Calculated properties

- reaction SiI2OC(CH3)(CHC(CH3)(O))* → SiIOC(CH3)(CHC(CH3)(O))* + I* on Ni/Si-terminated NiSi(010) (axes b < a < c): rev-vdW-DF2 (remark: not checked against measurements) reaction energy (each species adsorbed separately) -0.78 eV
- 4H-silicon carbide, Cl-on-C substitution next to a Sc-on-Si substitution (ClC–ScSi), 4H polytype, charge +1, spin 1/2, on the quasi-cubic site of C and the quasi-cubic site of Si, about Cs symmetry, nucleus: Si with 4 C at 1.88 to 1.90 Å, 3.31 Å from the atom with the most spin: DD-PBE0 on HSE06 geometries net spin on the atom (in its Voronoi cell) 0.019 electrons
- ruthenium (P63/mmc, No. 194), B atom adsorption on the (0001) surface, unreconstructed, with the B step (close-packed, with a triangular microfacet), on the vicinal (01-19) surface with terraces 10.5 Å wide on average, between A and B steps in turn, one B per 8.1 Å of step, with B at the step, in an hcp hollow, bonded to 1 Ru of the step's edge and 2 Ru of the terrace: DFT (PBEsol) (remark: not checked against measurements; on a coarse k-mesh; may be a saddle) energy above its best site at the step 0.50 eV
- the transition state of the gas-phase ligand exchange MoF5 + Al(N(CH3)2)3 → Mo(N(CH3)2)F4 + Al(N(CH3)2)2F, doublet path, step 2 of 2: ωB97X-D3(BJ) Mo-F distance (bond that the reaction breaks) 2.25 Å, Mo-F Mayer bond order (bond that the reaction breaks) 0.33, Al-N distance (bond that the reaction breaks) 1.99 Å, Al-N Mayer bond order (bond that the reaction breaks) 0.52, Mo-N distance (bond that the reaction forms) 2.06 Å, Mo-N Mayer bond order (bond that the reaction forms) 0.80
- chlorinated monoclinic HfO2(-111), with 2.3 terminal Cl and 6.9 bridging Cl per nm², one impact of a neutral 50 eV Ar atom, incident along the normal, aimed at a point 0.1 Å from the middle of the widest gap between the top atoms, on a line that passes 0.14 Å from O 0.6 Å below the top and 1.89 Å from Hf 0.1 Å below the top, slab at 0 K: r2SCAN molecular dynamics (remark: not checked against measurements; the slab is thin for this impact; one trajectory, not a mean) relaxed depth of the Ar that stays (below the host's highest atom, negative above it) 0.9 Å, distance from the Ar that stays to the nearest O atom (after relaxing) 2.46 Å, number of the slab's bonds left broken (between the atoms that remain, after relaxing) 12, number of new bonds in the slab (between the atoms that remain, after relaxing) 10
- gold (Fm-3m, No. 225), N at a vacancy trap site, N in 3-fold Au coordination: DFT (r2SCAN) (remark: not checked against measurements) binding energy of interstitial N to the vacancy (positive if they attract, without zero-point energy) 0.11 eV, binding energy of interstitial N to the vacancy (positive if they attract, with zero-point energy) 0.12 eV
- O occupying a subsurface interstitial site under the tetragonal MoSi2(110) surface with mixed Mo/Si termination, 1.9 O/nm², most stable site at depth ≤ 2.15 Å: rev-vdW-DF2 (remark: this method missed its lab check on pure metals; a host atom moved far off its site) absorption energy (O taken from gaseous H2O minus H2, negative if exothermic) 1.11 eV, energy relative to O on the surface 2.15 eV
- initially bare ZrN(100), after replacing 7.2 N per nm² by 2 O each, removal of one surface atom as Zr(g), 0.84 nm² cell: RPBE//r2SCAN+rVV10 (remark: not checked against measurements; a rebuilt layer, which a real surface needn't reach; an upper bound) removal energy (at the easiest site found, with any ligands taken from the surface) 6.82 eV
- one additional Ag atom in an H-free amorphous SiOC network with 9% C, charge q = 0, average of all cells: PBEsol on r2SCAN geometries (remark: not checked against measurements; the glass is a bond-switching model; a lower path may be missing) barrier to migrate 10 Å from its lowest site 0.73 eV
- pristine Cu2O (111) facet, Mo atom (bonded to 6 C, and to 2 Cu of the surface) of intact adsorbed Mo(CO)6, areal coverage of 0.81 per square nanometer: HSE06 ΔSCF on r2SCAN+rVV10 geometries (remark: not checked against measurements; another termination may be more stable; the surface is metastable, as it has a lower form; partly dissociated, with a bond stretched by over 18%; includes a rearrangement of the slab; a bond of the surface opens; less sure, as electrons probably drifted into a level that the hole pulls down; less sure for a transition metal in a compound) core-level Mo 3d5/2 binding-energy shift (relative to Mo bonded to 6 C in gaseous hexacarbonylmolybdenum) -0.73 eV
- amorphous In-Zn oxide (In:Zn = 1:3), Zn atom (bonded to 4 O; 3.88 Å from the defect) at interstitial H (charge +1; as a hydroxyl; nearest metals Zn at 2.4 Å, Zn at 2.4 Å, Zn at 2.5 Å, Zn at 2.5 Å and In at 3.0 Å): DFT (r2SCAN) (remark: such values missed their lab check; a learned potential made the glass; includes a lasting rearrangement of the glass) quadrupole coupling C_Q of ⁶⁷Zn -19.3 MHz, field-gradient asymmetry η 0.32
- clean Cu(111) surface, one impact of a neutral 50 eV Ar atom, projectile launched 30° from the normal, aimed to miss one top-layer copper atom by 0.44 Å and another by 1.77 Å, 0 K substrate, depths taken from the highest host atom, negative above it: r2SCAN molecular dynamics (remark: one trajectory, not a mean) gain in potential energy (at 23.6 fs) 26.62 eV, gain in potential energy (at 32.6 fs) 8.23 eV, gain in potential energy (at 48.4 fs) 10.64 eV, gain in potential energy (at 64.5 fs) 16.64 eV, gain in potential energy (at 72.5 fs) 16.14 eV, gain in potential energy (at 88.5 fs) 18.95 eV